First-principles data

* Co3 Mg4 Rh1 Si2 [Amm2]: DFT (LDA) (remark: doubtful: it includes the strain energy of another functional's geometry) energy of mixing from Mg2Co2Si and Mg2Rh2Si in the P4/mbm structure 7.794 meV/atom